Task: estimate the ωB97X-D3(BJ) result for gaseous SnH3(NEt2) (name: (diethylamido)trihydridotin).
Answer: ZPVE 4.360 eV

Task: estimate the ωB97X-D3(BJ) result for gaseous GaH2Et (name: ethyldihydridogallium).
Answer: ZPVE 2.121 eV

Task: estimate the ωB97X-D3(BJ) result for gaseous CdH⁺ (singlet, cation of: cadmium monohydride).
Answer: ZPVE 0.116 eV and harmonic wave number ν̃_harm 1874 cm-1

Q: What does ωB97X-D3(BJ) give for gaseous CH3OO⁺ (triplet, cation of: methylperoxyl radical) (remark: the ion is at best metastable)?
A: The ZPVE is 1.149 eV, the lowest harmonic vibrational frequency is 116 cm-1 and the max. harmonic vib. freq. is 3267 cm-1.

Task: estimate the ωB97X-D3(BJ) result for gaseous RhI(CO)3 (name: tricarbonyliodorhodium).
Answer: ZPVE 0.700 eV, lowest harmonic vibrational frequency 45 cm-1 and max. harmonic vib. freq. 2265 cm-1

Q: What does ωB97X-D3(BJ) give for gaseous SnF⁻ (triplet, anion of: tin monofluoride)?
A: The ZPVE is 0.028 eV and the harmonic wave number ν̃_harm is 455 cm-1.

Task: estimate the ωB97X-D3(BJ) result for gaseous AlCl2(AsH3) (name: (arsine)dichloroaluminium).
Answer: ZPVE 0.757 eV, lowest harmonic vibrational frequency 54 cm-1 and max. harmonic vib. freq. 2350 cm-1

Task: estimate the ωB97X-D3(BJ) result for gaseous Ni(CO)(PF3)⁺ (doublet, cation of: carbonyl(trifluorophosphine)nickel).
Answer: ZPVE 0.509 eV, lowest harmonic vibrational frequency 50 cm-1 and max. harmonic vib. freq. 2334 cm-1

Q: What does ωB97X-D3(BJ) give for gaseous InMe(vinyl)⁺ (singlet, cation of: methyl(vinyl)indium)?
A: The ZPVE is 2.131 eV.

Q: What does ωB97X-D3(BJ) give for gaseous BCl2(AsH3)⁻ (singlet, anion of: (arsine)dichloroboron)?
A: The ZPVE is 0.736 eV, the lowest harmonic vibrational frequency is 13 cm-1 and the max. harmonic vib. freq. is 2294 cm-1.

Q: What does ωB97X-D3(BJ) give for gaseous NEtMe2 (name: ethyldimethylamine)?
A: The ZPVE is 4.077 eV.

Q: What does ωB97X-D3(BJ) give for gaseous Ta(NEt)H3 (name: (ethylimido)trihydridotantalum)?
A: The ZPVE is 2.477 eV.